Simulation summary

orthorhombic TiRhSi₂ (space group Pnma) | r2SCAN | Re(ε) at 633 nm 17 | ε2 at 633 nm 30